r²SCAN gives SiC (silicon carbide) (F4̄3m) (shear plane (110), shear direction [11̄0], remaining stresses zero) a stored elastic energy under 1.4% shear deformation of 0.9 meV/atom, a stored elastic energy under 3.5% shear deformation of 5.5 meV/atom, a stored elastic energy under 7% shear deformation of 22.0 meV/atom, a stored elastic energy under 10.5% shear deformation of 49.2 meV/atom, a stored elastic energy under 14% shear deformation of 86.6 meV/atom and a stored elastic energy under 17.5% shear deformation of 133.7 meV/atom.